Simulation summary

| compound | space group | case | method | result |
|---|---|---|---|---|
| InGa3P2Sb2 | Cmm2, No. 35 | +1.5% [100] uniaxial strain | r²SCAN | a 8.433 Å; b-axis length 8.358 Å; c 5.882 Å; density 5.042 g/cm³; mean nearest-neighbour distance 2.501 Å; shortest center-to-vertex distance in the Sb coordination polyhedron 2.614 Å |
| CuAgGa4As2Te4 | C222, No. 21 | - | HSE | a 5.924 Å; b-axis length 18.43 Å; c 5.923 Å; density 5.705 g/cm³; mean nearest-neighbour distance 2.556 Å; shortest center-to-vertex distance in the Ga coordination polyhedron 2.494 Å |